hexagonal SnSc4N2S (P-6m2) by r2SCAN meta-GGA → formation energy -1.76 eV/atom
monoclinic SnAlAu (C2/m) by r2SCAN meta-GGA → formation energy -0.18 eV/atom
NbFe3Al2 (C2/m) by r2SCAN meta-GGA → formation energy -0.19 eV/atom
orthorhombic Hf2YLiN4 (Cmcm) by r2SCAN meta-GGA → formation energy -1.77 eV/atom
tetragonal AuPt4La2Ge3 (P-4m2) by r2SCAN meta-GGA → formation energy -0.93 eV/atom
trigonal Ru4Sr5O15 (P-3c1) by r2SCAN meta-GGA → formation energy -2.08 eV/atom
tetragonal Rh9CoV2 (P4/mmm) by r2SCAN meta-GGA → formation energy -0.27 eV/atom
trigonal AlAgCaF6 (P-31c) by r2SCAN meta-GGA → formation energy -3.35 eV/atom
trigonal La3Te2S (P-3m1) by r²SCAN+rVV10 → formation energy -2.03 eV/atom
Ba3MgTe2O9 (P-3m1) by r2SCAN meta-GGA → formation energy -2.28 eV/atom
NaYMgCl6 (P-31c) by r²SCAN+rVV10 → formation energy -2.42 eV/atom
monoclinic C10H20Cl2N2O2Si2 (P21/c) by r²SCAN+rVV10 → formation energy -0.37 eV/atom
monoclinic Sr3Tl2I8 (C2/m) by r²SCAN+rVV10 → formation energy -1.52 eV/atom
HfCoGa (P-62m) by r2SCAN meta-GGA → formation energy -0.51 eV/atom
triclinic C7H5ClN2O2 (P-1) by r²SCAN+rVV10 → formation energy -0.14 eV/atom
cubic ordered YSe0.75S0.25 (Pm-3m) by r2SCAN meta-GGA → formation energy -2.05 eV/atom